{"compound": "orthorhombic CePdGe2", "space_group": "Cmcm", "method": "DFT-r2SCAN", "magnetization M [Bohr magnetons per atom]": 0.00}
{"compound": "monoclinic KAu2H7", "space_group": "C2", "method": "DFT-r2SCAN", "theoretical density [g/cc]": 4.52, "energy above the convex hull of competing phases [meV/atom]": 188, "atomisation energy per atom [eV per atom]": 2.34}